Computed values

Measurements on RuO4 (monoclinic, C2/c) find a density of 3.29 g/cm³ (298 K). At the r2SCAN+rVV10 level, RuO4 (I-43m, no. 217) (ISPIN = 1) shows a volumetric mass density of 3.34 g/cm^3 and a cohesive energy of the solid of 4.28 eV per atom.
According to r2SCAN+rVV10, InSnCl3 (R-3) has a volume of 30 Å³ per atom.